DFT results

## TiCu2Ge [P4/mmm], neutral Cu vacancy, 32-atom cell
PBEsol results
electronic DOS in a window of about ±0.4 eV centered on the Fermi energy: 0.605 states/eV per atom

## Ta$_3$Mo [Fm$\bar{3}$m, cubic], Ta$_{\mathrm{Mo}}^{0}$, 32-atom supercell
PBEsol results
electronic DOS in a window of about ±0.4 eV centered on the Fermi energy: 1.089 states/eV per atom

## EuPtGe [P2$_1$3, cubic]
PBEsol results
electronic DOS in a window of about ±0.4 eV centered on the Fermi energy: 2.697 states/eV per atom
spin polarization near E$_F$: 89.81 %
largest atomic spin magnetic moment: 6.776 μB

## Sc$_4$Ru$_2$NiGa [R$\bar{3}$m, rhombohedral], Vac$_{\mathrm{Ga}}^{0}$, 32-atom supercell
PBEsol results
electronic DOS in a window of about ±0.4 eV centered on the Fermi energy: 0.543 states/eV per atom

## body-centered cubic Au, Ni$_{\mathrm{Au}}$, doped with 6.25% nickel
r2SCAN-L results
electronic DOS in a window of about ±0.4 eV centered on the Fermi energy: 0.415 states/eV per atom

## SrPdAuAsBi [P4/nmm]
HSE06 results
electronic DOS in a window of about ±0.4 eV centered on the Fermi energy: 0.358 states/eV per atom

## VNi$_2$Ga [Fm$\bar{3}$m, cubic], Ti$_{\mathrm{V}}$, site fraction 1/8
PBEsol results
electronic DOS in a window of about ±0.4 eV centered on the Fermi energy: 0.994 states/eV per atom

## TaVMoC$_2$ [R3m, rhombohedral], neutral vanadium on the Mo site, 35-atom supercell
HSEsol results
electronic DOS in a window of about ±0.4 eV centered on the Fermi energy: 0.473 states/eV per atom